Calculated properties

## Cs3Rb3TeSe5 (P31m), superlattice, 2/2 stacking
PET-OMat-S+D3(BJ) (machine-learned potential) results
cell volume per atom: 42.6 Å³ per atom